intermetallic CoCuAg8 [Cmmm] by PBEsol+DMFT (remark: not the ground state) => maximum PM-phase persistent d-shell moment 1.850 Bohr magnetons, largest unscreened (instantaneous) d-shell local moment 1.946 Bohr magnetons
intermetallic FeIr2 [P-3m1] by PBEsol+DMFT => maximum PM-phase persistent d-shell moment 1.760 Bohr magnetons, largest unscreened (instantaneous) d-shell local moment 2.397 Bohr magnetons, quasiparticle mass renormalization 2.796
ScLaNi4 [F-43m] by PBEsol+DMFT => maximum PM-phase persistent d-shell moment 0.033 Bohr magnetons, largest unscreened (instantaneous) d-shell local moment 1.023 Bohr magnetons, quasiparticle mass renormalization 1.263
intermetallic ScNi2In [Immm] by PBEsol+DMFT => maximum PM-phase persistent d-shell moment 0.088 Bohr magnetons, largest unscreened (instantaneous) d-shell local moment 0.988 Bohr magnetons, quasiparticle mass renormalization 1.304
intermetallic MoPt2Ni2 [C2/m] by PBEsol+DMFT => maximum PM-phase persistent d-shell moment 0.117 Bohr magnetons, largest unscreened (instantaneous) d-shell local moment 1.797 Bohr magnetons, quasiparticle mass renormalization 1.303
NbO [Pm-3m], +1% uniaxial strain along [111], other dimensions held by PBEsol+DMFT => maximum PM-phase persistent d-shell moment 0.114 Bohr magnetons, largest unscreened (instantaneous) d-shell local moment 1.583 Bohr magnetons, quasiparticle mass renormalization 1.132
YFe2SiP [I4mm] by PBEsol+DMFT => maximum PM-phase persistent d-shell moment 0.169 Bohr magnetons, largest unscreened (instantaneous) d-shell local moment 1.663 Bohr magnetons, quasiparticle mass renormalization 1.274
molybdenum (Mo), under biaxial strain of +0.8% in the (111) plane by PBEsol+DMFT => maximum PM-phase persistent d-shell moment 0.087 Bohr magnetons, largest unscreened (instantaneous) d-shell local moment 1.750 Bohr magnetons, quasiparticle mass renormalization 1.103
intermetallic VFe2Ni [R-3m] by PBEsol+DMFT => maximum PM-phase persistent d-shell moment 1.554 Bohr magnetons, largest unscreened (instantaneous) d-shell local moment 2.270 Bohr magnetons, quasiparticle mass renormalization 3.070
AuCrO2 [R-3m] by PBEsol+DMFT (remark: not the ground state) => maximum PM-phase persistent d-shell moment 2.915 Bohr magnetons, largest unscreened (instantaneous) d-shell local moment 3.056 Bohr magnetons
RuGe (ruthenium germanide) [P6/mmm] by PBEsol+DMFT => maximum PM-phase persistent d-shell moment 0.294 Bohr magnetons, largest unscreened (instantaneous) d-shell local moment 1.497 Bohr magnetons, quasiparticle mass renormalization 1.379
ZrMo3CN3 [P3m1] by PBEsol+DMFT => maximum PM-phase persistent d-shell moment 0.102 Bohr magnetons, largest unscreened (instantaneous) d-shell local moment 1.713 Bohr magnetons, quasiparticle mass renormalization 1.093